DFT results

We ran r2SCAN meta-GGA on the substitutional Mg-S pair (both on Cu sites) in Cu (Fm-3m) (108-site supercell, 2.63 Å apart, on lattice sites 2.53 Å apart, sharing 4 host neighbours) and found that its relaxation volume change ΔV_rel on pairing is 0.7 Å^3, its greatest distance moved by a host atom is 0.12 Å, its QTAIM atomic charge q(Mg) is 1.54 e, its shortest Mg-Cu interatomic distance is 2.59 Å, its off-center displacement of Mg is 0.04 Å and its QTAIM atomic charge q(S) is -0.85 e.